Simulation summary

gas-phase reaction BeBr2 → BeBr + Br by PBE0-D3(BJ) -> d_reactant(Be-Br), leaving ligand 1.945 angstrom, total Mayer-Wiberg bond order to the leaving ligand 0.58, inverse compliance constant of the breaking bond 261 N/m, Bader charge of the leaving ligand in the reactant -0.84 e, electronic dissociation energy with fragments kept at their geometries in the reactant 476 kJ mol⁻¹